Calculated properties

r²SCAN predicts that the F-H pair (F on Cu's site and interstitial H) in copper (Cu) in Fm-3m, cubic (pair at 2.09 Å in a cell of 108 lattice sites, no bridging host atoms, 3 Cu in the first shell of H) has a minimum H-Cu distance of 1.65 Å.